Computed values

Sr2Mg2Mn2Ge3 [I4mm, no. 107] by r²SCAN => density 4.37 g/cm³, cohesive energy 3.27 eV/atom